At the MS1 level, a Cr dopant on a Pd site in 1T-palladium ditelluride (1-in-9 replacement) (remark: doubtful: it includes the strain energy of another functional's geometry) shows an energy of substitution of 0.51 eV.
At the DFT (r2SCAN) level, Fe3Sn (space group P63/mmc) (remark: doubtful: it includes the strain energy of another functional's geometry) shows a heat of formation of 0.08 eV atom⁻¹.
At the DFT-PBEsol level, the (001) surface of BaCrO4 (space group Cmcm) (15.9 Å film) shows an EA of 4.51 eV.
According to DFT (r2SCAN), Zr4TiNbN6 (space group P3m1) has a DOS within ~0.4 eV of E_F of 0.373 states/eV per atom.